Simulation summary

crystal; case; functional; remark; result
bare amorphous InGaZnO4; "Cl atom (bonded to Si; Cl-Si 2.19 Å) of intact adsorbed Si2Cl6, coverage 0.86 per nm²"; r2SCAN ΔSCF on r2SCAN+rVV10 geometries; "its lab check passed, but had no case like this; one small patch, and a learned potential made the glass; at best metastable, as a reacted form is lower"; Cl 2p3/2 XPS peak position on a binding-energy scale zeroed at the adsorbate-free surface's vacuum level and calibrated with one measured line 204.49 eV
CsCl-type IrAl(110) / about 10 Å of melt-quenched TiN / CsCl-type IrAl(110) junction; the lowest in energy of 3 small samples, listed from the bottom up, close-packed rows parallel; PBEsol; "the same calculation in r2SCAN missed its lab check; a learned potential made the glass"; "unrelaxed work of separation at the weakest rigid cut 3.44 J m-2; relaxed separation work at the cut weakest under rigid separation 2.79 J m-2; rigid work of separation (between the lower IrAl and the TiN) 4.17 J/m²; rigid work of separation (between the TiN and the upper IrAl) 3.44 J/m²"